DFT results

## Na2ZnMnCl6 [R3, #146]
DFT-PBEsol results
ΔE_f: -1.4 eV atom⁻¹

## ZrMnGaC [P-6m2, #187]
DFT-r2SCAN results
remark: doubtful
ΔE_f: -0.4 eV atom⁻¹

## NbWSi2C4 [P3m1, #156]
SCAN results
remark: doubtful: it includes the strain energy of another functional's geometry
ΔE_f: 0.1 eV atom⁻¹

## Ti4PbSb [P-6m2, #187]
optB88-vdW results
remark: doubtful: it includes the strain energy of another functional's geometry
ΔE_f: -0.2 eV atom⁻¹

## Fe5Ge [P4/mmm, #123]
DFT-r2SCAN results
ΔE_f: 0.0 eV atom⁻¹

## MgLi2SiS4 [Ama2, #40]
WC results
remark: doubtful: it includes the strain energy of another functional's geometry
ΔE_f: -1.0 eV atom⁻¹

## ZnTiGa2 [P4/mmm, #123]
DFT-HSE06 results
ΔE_f: -0.4 eV atom⁻¹

## PdNb2Se6 [C2/m, #12]
optPBE-vdW results
remark: doubtful: it includes the strain energy of another functional's geometry
ΔE_f: -0.6 eV atom⁻¹